Simulation summary

crystal, symmetry, case, theory, remark, result
Ge2Si7Sn, "P1, triclinic", "neutral vacant Si site (Va_Si) (site 2 of 7), 30 atoms/cell", HSEsol, "doubtful: a hybrid seldom loses a moment, so this one has probably kept a false state from its start", calculated gap between filled and empty levels 0.000 eV; net spin moment of the cell 0.000 μB; largest spin moment on one atom 0.014 μB
Al2In3N3P2, "Cm, monoclinic", -, SG4, -, calculated gap between filled and empty levels 0.000 eV
GaInPSb, "Cm, monoclinic", "neutral vacant Ga site (Va_Ga) (next to 3 P and 1 Sb), 36 atoms/cell", PBEsol, -, calculated gap between filled and empty levels 0.000 eV
Bi5SbSe3Te6, -, "neutral vacant Te site (Va_Te) (site 5 of 6) in a sheet, 30 atoms/cell", LDA, -, calculated gap between filled and empty levels 0.141 eV
As2GaIn3P2, "P-4m2, tetragonal", "Pb-for-In substitution (Pb_In) (site 3 of 3), substituted fraction x = 1/12", PBEsol, -, calculated gap between filled and empty levels 0.000 eV
LaO4Sb, "C2/c, monoclinic", "N-for-O substitution (N_O) (4-fold site), substituted fraction x = 1/16", HSE06, -, calculated gap between filled and empty levels 2.522 eV; net spin moment of the cell 1 μB; largest spin moment on one atom 0.720 μB
lanthanum yttrium oxide (LaYO2), "R-3m, rhombohedral", "Sc-for-Y substitution (Sc_Y), substituted fraction x = 1/7", PBEsol, -, calculated gap between filled and empty levels 0.000 eV
2H delafossite AlCuO2, -, "Fe-for-Cu substitution (Fe_Cu), substituted fraction x = 1/8", vdW-DF-cx+U+SOC, -, calculated gap between filled and empty levels 0.746 eV
lutetium bismuth oxide (Lu3BiO3), "C2/m, monoclinic", "Sn-for-Bi substitution (Sn_Bi), substituted fraction x = 1/4", r2SCAN, -, calculated gap between filled and empty levels 0.000 eV
TiSi2-type Al2Ru, -, "Pb-for-Al substitution (Pb_Al), substituted fraction x = 1/32", LDA, -, calculated gap between filled and empty levels 0.000 eV
SnGe3Si, Cm, -, LDA, -, calculated gap between filled and empty levels 0.057 eV
tantalum ruthenium silicide (Ta2RuSi2), "C2/m, monoclinic", "neutral vacant Si site (Va_Si), 30 atoms/cell", r2SCAN, -, calculated gap between filled and empty levels 0.000 eV